First-principles data

crystal & space group & system & functional & remark & result & experiment \\
\hline
Bi$_{4}$Te$_{4}$SeS & P2/m & -1.5% uniaxial deformation along [010] & GFN1-xTB (tight binding) & doubtful: it relaxed to a cell whose proportions differ from the given one's by over 8% & total energy per atom referenced to zero strain 0.663 meV/atom; uniaxial stress (+ tensile, − compressive) -0.509 GPa & - \\
Rb$_{2}$LaSbTe$_{3}$S & Pm & - & r2SCAN+D3(BJ)+SOC & - & E$_{f}$ -1.26 eV/atom & - \\
Ni$_{2}$Cu$_{7}$Sn$_{3}$ & P3m1 & - & r2SCAN meta-GGA & - & atomic volume 13.7 Å³ per atom & - \\
neptunium(III) chloride & P6$_{3}$/m & - & HSE06 hybrid DFT & - & maximum local spin moment 3.956 μB & - \\
MgHg$_{3}$Se$_{4}$ & Amm2 & - & TM & - & computed VBM–CBM gap 0.00 eV & - \\
CuAuSn$_{8}$ & C222 & ε$_{biax}$ = +0.8% in the (010) plane & SevenNet-l3i5 (machine-learned potential) & - & total energy per atom referenced to zero strain 0.447 meV/atom; mean biaxial stress (tension positive) 0.350 GPa & - \\
NbMo$_{3}$Se$_{7}$Te & P3m1 & ε$_{biax}$ = -2% in the (0001) plane & rev-vdW-DF2 & - & N(E) within ~0.4 eV of E$_{F}$ 0.353 states/eV per atom; total energy per atom referenced to zero strain 11.25 meV/atom; mean biaxial stress (tension positive) -4.190 GPa & - \\
Ba$_{3}$V$_{2}$O$_{7}$ & I4/mmm & ferromagnetic (110) planes stacked antiferromagnetically & r2SCAN meta-GGA & - & N(E) within ~0.4 eV of E$_{F}$ 0.388 states/eV per atom; maximum local spin moment 0.762 μB; energy relative to the ferromagnetically initialized configuration 111.6 meV per V atom & - \\
NaLiPb$_{2}$Cl$_{6}$ & R3 & - & vdW-DF2 & - & E$_{f}$ -1.71 eV/atom & - \\
UPtCu4 & F-43m & - & HSE06 hybrid DFT & - & computed direct band gap 0.634 eV; hole effective mass (harmonic mean over directions) 2.018 m_0 & - \\
strontium boride & Pm$\bar{3}$m & - & r2SCAN meta-GGA & - & a 4.191 Å; mass density 3.441 g/cm^3; ⟨d$_{NN}$⟩ 1.901 Å; minimum distance from B to its nearest neighbors 1.703 Å; maximum distance from B to its first-shell neighbors 1.759 Å & a = 4.193 Å, density = 3.42 g/cm³ (X-ray density) \\
α-tetrafluoromethane & C2/c & under 1 GPa pressure & PBEsol+D3(BJ) & - & computed VBM–CBM gap 10.52 eV & - \\